Within DFT-r2SCAN, In4GaP2Sb3 (Cm, #8) is found to have a ΔH_mix relative to In5P2Sb3 (Imm2) and Ga5P2Sb3 (Imm2) of 21.55 meV/atom.
Within DFT-r2SCAN, InGa4P2Sb3 (Imm2, #44) is found to have a ΔH_mix relative to In5P2Sb3 (Imm2) and Ga5P2Sb3 (Imm2) of 15.17 meV/atom.